crystal	symmetry	system	functional	remark	result
amorphous InGaZnO$_{4}$ (a-InGaZnO$_{4}$)	-	Ga atom (bonded to 4 O; 3.99 Å from the defect) at interstitial H (charge -1; as H on metal; nearest metals Ga at 1.8 Å, In at 2.0 Å, Zn at 2.3 Å, Ga at 2.9 Å and In at 3.2 Å)	HSE06 on r2SCAN geometries	such values missed their lab check; a learned potential made the glass; usually not the lowest form at this charge; includes a lasting rearrangement of the glass	quadrupole interaction constant C_Q of the ⁷¹Ga nucleus -14.3 MHz
gaseous AlH2Ph	-	name: dihydrido(phenyl)aluminium	CCSD(T)//ωB97X-D3(BJ)	not checked against measurements	vertical ionization potential 9.37 eV; adiabatic ionisation potential (AIP) 9.03 eV; vertical EA 0.20 eV; AEA 0.45 eV; vertical detachment energy of the anion 1.04 eV
rutile-structured TiO$_{2}$ with 2 aluminum substituted for titanium and 1 missing oxygen atom per 16 formula units	-	lowest arrangement found, (110) film at -2% biaxial strain, space group Fmm2, the ideal rutile cell's axes a ≤ b, single domain at 0 K and fixed strain	PBEsol	the same calculation in r2SCAN+rVV10 missed its lab check; the rutile cell can't hold a distortion that may lower it; for one orientation of the dopants; r2SCAN+rVV10 missed a lab check of how strain shifts anatase's soft mode; undoped rutile TiO2 comes out much too soft	change in out-of-plane polarization from 0 to 1 MV/cm, for the softer sign of the field 3.65 μC cm⁻²; out-of-plane W$_{st}$ at 1 MV/cm (softer field polarity) 1.92 J/cm³
clean (111) surface of rhodium	-	Cl atom (bonded to Ta, and to Rh of the surface; one of 2 alike) of intact adsorbed TaCl5, adsorbate coverage of 1.01 per nm²	r2SCAN on r2SCAN+rVV10 geometries	-	initial-state Bader charge of Cl (no core hole) -0.48 e; Cl Bader charge (core-hole state, incl. hole charge) -0.01 e; ΔN$_{Bader}$ of the adsorbate (core-hole state minus ground state, overestimates charge transfer) 0.71
methylated amorphous SiO2 (a model of SiOCH), with 2.8 Si-CH3 and 1.4 OH per nm²	-	reaction O-H* + AlHMe2 → O-AlHMe* + CH4 (AlHMe2 = hydridodimethylaluminium), 1.45 nm² cell	HSE06-D3(BJ)//r2SCAN+rVV10	r2SCAN+rVV10 missed its lab check on barriers; one patch of a glass that a learned potential made; the slab may have a lower form	E$_{a}$ from the adsorbed state 0.54 eV; energy of the transition state with respect to the separated reactants -0.62 eV
clean (0001) face of Al$_{2}$O$_{3}$ in the alpha phase	-	C atom (in C4H12NSi; bonded to 3 H and Si; C-Si 1.86 Å) of the adsorbed product of the step SiMe2(NMe2)2 → SiMe2(NMe2)* + NMe2*, adsorbate coverage of 0.73 per nm²	HSE06 ΔSCF on r2SCAN+rVV10 geometries	not checked against measurements; the product may have lower forms	C 1s core-level binding energy minus that of C bonded to 3 H and one Si in SiMe2(NMe2)2(g) -0.51 eV
aqueous conversion of [In(C2H7O7P2)(H2O)4]²⁺ (octahedral, singlet, ligand bound by 2 phosphoryl O, protonated at alcohol O and phosphoryl O ×3) to [In(C2H7O7P2)(H2O)5]²⁺ (octahedral, singlet, ligand bound by 1 phosphoryl O, protonated at alcohol O and phosphoryl O ×3)	-	balanced by liquid water; ligand, in any protonation state: 1-hydroxyethane-1,1-diphosphonate	PBE0-D3(BJ)/SMD//B3LYP-D4 with no outer waters	not checked against measurements	standard free energy change ΔG° at 25 °C 5.8 kJ/mol
gaseous WS	-	name: tungsten monosulfide	ωB97X-D3(BJ)	a ground state's spin is unsure	Hirshfeld charge on W 0.15 e; Hirshfeld charge on S -0.15 e; W Hirshfeld spin population 2.14; S Hirshfeld spin population -0.14
Pt(111) with 0.9 O/nm² on the terrace	-	etch step *Pt + *O → PtO(g) (the Pt is an adatom, and takes O from the terrace), periodic surface cell, 1.07 nm² in area	r2SCAN+rVV10	not checked against measurements; its electronic state is in doubt; the open-shell product is less sure	E$_{a}$,overall (largest rise from any state to a later one, incl. desorption) 3.98 eV
gas-phase ion-pair formation e⁻ + disilazane → SiH3NHSiH2⁺ + H⁻ + e⁻	-	-	ωB97M-V//ωB97X-D3(BJ)	not checked against measurements	thermodynamic threshold energy at 0 K 9.63 eV
single Sn adatom on a free-standing pristine 1H-MoSe$_{2}$ monolayer	-	-	RPBE on r2SCAN+rVV10 geometries	the same calculation in r2SCAN+rVV10 missed its lab check	binding energy at the global-minimum site with respect to the free atom, positive if bound 0.58 eV; transition-state energy for penetration relative to the free atom 4.03 eV
gaseous ScCl3(NH3)	-	name: amminetrichloroscandium	ωB97X-D3(BJ)	-	Hirshfeld charge on Sc 0.51 e; q$_{Hirshfeld}$ per Cl atom -0.27 e; Hirshfeld ligand charge q(NH₃) 0.31 e
CHNH$_{2}$* → CHNH* + H* on the Si-terminated tetragonal MoSi$_{2}$(112) surface	-	-	harmonic transition-state theory on rev-vdW-DF2	this method missed its lab check on barriers; the surface itself rearranges	log10(k$_{f}$/s⁻¹) at 200 °C 3.6; log10(k$_{f}$/s⁻¹) at 300 °C 5.1; log10(k$_{f}$/s⁻¹) at 400 °C 6.2
orthorhombic LuPtSi	Pnma	structure optimized with r2SCAN, axes chosen so that c > a > b	LAK + Boltzmann transport with a constant mean free path	not checked against measurements	relative resistivity change in a transverse magnetic field (orbital effect, averaged over three axes, B times mean free path of 100 T nm) 2.3 %; relative resistivity change in a transverse magnetic field (orbital effect, averaged over three axes, B times mean free path of 1000 T nm) 47 %; orbital magnetoresistance with field parallel to current (average of three axes, B times mean free path = 100 T nm) 1.4 %; orbital magnetoresistance with field parallel to current (average of three axes, B times mean free path = 1000 T nm) 25 %
alpha-GaN	-	aluminum-hydrogen pair (Al$_{\mathrm{Ga}}$–H$_{\mathrm{i}}$), charge +1, atom: N with 1 H at 1.01 Å, 1 Al at 1.90 Å and 2 Ga at 1.96 to 1.97 Å, 1.0 Å from the defect	HSE06 ΔSCF on r2SCAN geometries	such values missed their lab check	N 1s core-level shift relative to the perfect crystal 1.29 eV
a shorted capacitor of wurtzite AlN (0001) between Al(110) electrodes	-	8 cation planes thick, fcc Al strained to fit the film, abrupt single-domain model, at the interface that the polarization points toward	r2SCAN+rVV10	not checked against measurements	areal number density of aluminum–aluminum contacts between film and electrode 9.6 per nm²; length of the closest film–electrode Al···Al contact 2.64 Å; ⟨d⟩ of Al(film)–Al(electrode) contacts 2.69 Å
gas-phase dissociative electron attachment e⁻ + Si2 → Si⁻ + Si	-	parent molecule: disilicon	B2GP-PLYP-D3(BJ)//ωB97X-D3(BJ)	not checked against measurements	thermodynamic threshold energy at 0 K 1.95 eV
180° polarization domain wall on the (100) plane of orthorhombic Hf$_{0.5}$Zr$_{0.5}$O$_{2}$ (space group No. 29, Pca2_1)	-	with the tetragonal pattern kept and the polar layers in register, cations ordered in planes that alternate along b	PBEsol	not checked against measurements	DW energy 214.9 mJ/m²; rigid-wall hopping barrier for one step, O staying in its cation tetrahedron 100.4 mJ/m²; ΔP across the wall (O staying in its cation tetrahedron) 109.1 μC cm⁻²
orthorhombic ordered Hf$_{0.5}$Zr$_{0.5}$O$_{2}$	Cmmm	gallium substitutional on hafnium (GaHf)	r2SCAN with HSE06 band edges + a polaron self-interaction correction	such peaks were too low in GaN; this method missed its lab check on levels	luminescence band maximum for radiative capture of an electron by the defect with charge 0 3.18 eV
anatase TiO$_{2}$(001) ALD starting surface with 4.7 terminal hydroxyls (OH) per nm²	-	reaction O-Ti(NMe2)3* + H2O → O-Ti(NMe2)2(OH)* + HNMe2 (co-reactant's ligand exchange; following O-H* + Ti(NMe2)4 → O-Ti(NMe2)3* + HNMe2; the grafted Ti is bonded to one O of the surface), slab model with a 1.28 nm² lateral cell	r2SCAN+rVV10	-	d_Ti-O (new bond, final state) 1.78 Å
the Σ13 (31-40) twin boundary in WC-type WC	-	-	PBEsol	not checked against measurements	work of separation of the interface 5.10 J/m2
gas-phase reaction GaF3(C2H4) → GaF3 + C2H4	-	-	ωB97M(2)//PBE0-D3(BJ)	this method missed its lab check	bond dissociation enthalpy at 298 K 66.8 kJ/mol
Dy2O3	Ia-3	B on O's site	r2SCAN	-	shortest B–Dy bond length, q = -2 2.29 Å; off-centre displacement of the B atom at charge -2 0.34 Å; shortest B–Dy bond length, q = -3 2.28 Å; off-centre displacement of the B atom at charge -3 0.43 Å
interstitial F at the metastable form of the Σ5 (310)[001] symmetric tilt grain boundary in θ-CuAl2	-	interstitial site of lowest energy, 1 impurity atom per 0.91 nm²	r2SCAN	not checked against measurements	segregation energy, E$_{seg}$, with the solute at an interstitial site in bulk CuAl$_{2}$ as reference (negative for attraction) -0.78 eV
an isolated pair of neutral Br and Ta atoms	-	lowest electronic state found, positive if the Ta end is positive	scalar-relativistic r2SCAN	-	μ at 1.4 Å separation -0.09 D; μ at 1.5 Å separation 0.11 D; μ at 1.6 Å separation 0.18 D; μ at 1.8 Å separation 0.18 D; μ at 2 Å separation 0.83 D; μ at 2.2 Å separation 1.59 D
A15 SnTa$_{3}$	-	cell and coordinates from the r²SCAN meta-GGA	HSE06 + Boltzmann transport with a constant mean free path	the same calculation in r2SCAN missed its lab check	apparent carrier conc. n$_{Hall}$ at 295 K (from magnitude of avg. R$_{H}$) 1.59 ×10²² cm⁻³; carrier Hall mobility normalised to a mean free path of 1 nm at 295 K 3.22 cm²/Vs
zincblende AsGa	-	arsenic vacancy defect (VAs), charge 0, spin 1/2, about Cs symmetry, nucleus: Ga with 4 As at 2.45 to 2.46 Å, 4.13 Å from the atom with the most spin	HSE06	this charge is never the stable one	spin density integrated over the atom's Voronoi cell 0.023 electrons; s contribution to the site's PAW-sphere spin magnetisation 0.007 electrons; integrated p spin density inside the atomic PAW sphere 0.011 electrons; N$_{d}$↑ − N$_{d}$↓ in the atom's PAW sphere 0.003 electrons
S-adsorbed Mo(110) (θ = 1.2 S/nm², initially adsorbate-free surface)	-	reaction 1/2 S2(g) → S(surface), periodic surface cell, 0.84 nm² in area	r2SCAN+rVV10	this method missed its lab check	average ΔE of reaction over the coverage range from zero to the present coverage -3.98 eV
breaking of the Zr-O bond in a cluster model of ZrO$_{2}$, Zr(OH)$_{3}$-OZr(OH)$_{3}$, on reaction with OH⁻ in the aqueous phase	-	3 more waters included explicitly, 1 mol dm⁻³ etchant, proceeds by hydrolysis	ωB97M-V/SMD//B3LYP-D4	this method missed its lab check; includes the metal's uptake of water; the metal may hold too few waters; forms with a further bridge, which can be much lower, were left out	ΔE$_{el}$(separated reactants → reactant complex) -180.2 kJ/mol; relative electronic energy of the Zr–O cleavage transition state (separated reactants as zero) -138.8 kJ/mol; relative electronic energy of the product complex (separated reactants set to zero) -153.1 kJ/mol
Si(100)-2×1 fully covered by Cl-Si-Si-Cl dimers	-	one impact of a neutral 35 eV Ar atom, incident along the normal, aimed at a point 0.1 Å from the highest Si atom, on a line that passes 0.75 Å from Cl 1.9 Å above the top and 0.10 Å from Si at the top, slab at 0 K, depths below the host's highest atom, negative above it	r2SCAN molecular dynamics	one trajectory, not a mean	projectile depth position (t = 1 fs) -5.51 Å; projectile depth position (t = 6 fs) -4.86 Å; projectile depth position (t = 11 fs) -4.21 Å; projectile depth position (t = 16.2 fs) -3.57 Å; projectile depth position (t = 21.1 fs) -3.07 Å; projectile depth position (t = 22.6 fs) -2.95 Å
CoF* on Co(0001)	-	-	r2SCAN+rVV10//rev-vdW-DF2	the same calculation in rev-vdW-DF2 missed its lab check	formation energy referenced to solid Co and gas-phase HF and H$_{2}$ -0.11 eV
hcp Ru(10-10) roughened by 0.5 monolayer of its own atoms on random lattice sites	-	mean of 2 samples, cut with its top layer 0.78 Å above the next, 92 Å² surface cell	r2SCAN + Boltzmann transport	this method missed its lab check	surface diffuseness 1 − p (0 = fully specular) 0.833; current-direction-averaged slope of film resistivity versus inverse thickness per surface, thick-film limit 5.63 μΩ cm nm; Δρ·d per surface, thick-film limit, I ∥ [1$\bar{2}$10] 7.77 μΩ cm nm; Δρ·d per surface, thick-film limit, I ∥ [0001] 3.50 μΩ cm nm